Calculated properties

CsNa2TaSe3O (Cm)
functional: mTASK
me*: 1.72 mₑ

Na₂CN₂ (C2/m, monoclinic), under biaxial strain of +2% in the (001) plane, other dimensions fixed
functional: HSE06
me*: 0.65 mₑ

PbCd₄S₃Se₂ (C2/m, monoclinic)
functional: r2SCAN
me*: 0.27 mₑ

Ag₂InGaO₄ (P312, trigonal)
functional: PBEsol
me*: 0.30 mₑ

ZnSnAsP (I2₁2₁2₁, orthorhombic), uniaxial strain ε = +3.6% along [100]
functional: HSE06
me*: 0.07 mₑ

Ag4Ge2S4TeSe (Cm)
functional: r2SCAN
me*: 0.14 mₑ

KMgBiI₆ (P312, trigonal), at 3 GPa
functional: BLYP
me*: 0.73 mₑ

Ag3TeS3F (R3m)
functional: PBEsol
remark: doubtful
me*: 0.44 mₑ

Rb₂CuCl₃ (I4/mmm, tetragonal)
functional: HSEsol
me*: 0.45 mₑ

WSSe (Pm, monoclinic)
functional: rev-vdW-DF2
remark: doubtful
me*: 0.50 mₑ

Sr₂LaTaO₆ (C2/m, monoclinic), under biaxial strain of -1% in the (001) plane
functional: PBEsol
me*: 0.74 mₑ

HfZrMo₄O₁₆ (C2/m, monoclinic), uniaxial strain ε = +1% along [100]
functional: r2SCAN
remark: doubtful
me*: 0.96 mₑ

Ba2Cu2Cd2Te5 (P1), at 1 GPa
functional: PBEsol
me*: 0.34 mₑ

Ca₂HgO₃ (Immm, orthorhombic)
functional: r2SCAN+D3(BJ)
me*: 0.35 mₑ

TlNbO₄ (P2/c, monoclinic), keeping the InNbO₄ lattice
functional: r2SCAN
me*: 0.86 mₑ

C₁₃H₉BrN₂O₂Te (P2₁/c, monoclinic)
functional: r2SCAN+D3(BJ)-ATM
me*: 3.48 mₑ

Hg₃BeS₄ (Amm2, orthorhombic)
functional: SOGGA11
me*: 0.16 mₑ

In2NbVO8 (P2)
functional: PBEsol
me*: 2.18 mₑ

SiO₂ (Cc, monoclinic), +3% shear, axes [010] and [001]
functional: WC
me*: 1.53 mₑ
measured: SiO2 (amorphous): electron mass 0.5 m_e (film, tunnelling effective mass, thermally grown thin oxide, Fowler-Nordheim tunnelling)

SrMg₂Ti₂O₇ (P1, triclinic)
functional: r2SCAN
remark: doubtful
me*: 1.91 mₑ

Al₆TeO₁₂ (R3̄, rhombohedral)
functional: r2SCAN
me*: 0.58 mₑ

PbZrO₃ (Amm2, orthorhombic), uniaxial strain ε = +1.5% along [001]
functional: r2SCAN+SOC
me*: 0.40 mₑ

MgCd2Zn3Te6 (P3m1)
functional: r2SCAN+D3(BJ)
me*: 0.12 mₑ

wolframite-type GaTaO₄ (P2/c, monoclinic), under biaxial strain of -2% in the (010) plane
functional: HSE06
me*: 0.86 mₑ

Ag₃InP₂O₈ (C2/m, monoclinic), under biaxial strain of +1.5% in the (001) plane
functional: r2SCAN
me*: 0.43 mₑ

orthorhombic FeSi₂, under biaxial strain of -1% in the (010) plane
functional: GLLB-SC
me*: 3.61 mₑ

NaHS (Pmc2₁, orthorhombic)
functional: PBEsol
me*: 0.42 mₑ

C4H10 (P21/c)
functional: HSE06+D3
remark: doubtful
me*: 1.99 mₑ

cubic ScPb₂TaO₆ (Fm3̄m, cubic), at 3 GPa
functional: AM05
me*: 0.27 mₑ

GaAl₂P₃ (Cc, monoclinic), uniaxial strain ε = +1% along [100]
functional: EV93
me*: 0.40 mₑ

C₈H₈ClNO₆ (P1̄, triclinic), at 4 GPa
functional: HSE06+D3
me*: 2.10 mₑ

Pb₂LaTaO₆ (C2/m, monoclinic)
functional: HSE06
me*: 0.36 mₑ